- the gas-phase ion-pair formation e⁻ + MoCl2(OH) → MoCl2⁺ + OH⁻ + e⁻: r2SCAN-D4//ωB97X-D3(BJ) (remark: not checked against measurements) thermochemical threshold energy at 0 K 11.18 eV
- Σ9 [1-10] (11 11 -1)/(-1-11) ATGB in fcc Cu: DFT (PBEsol) (remark: the same calculation in r2SCAN missed its lab check) grain boundary energy 0.921 J/m²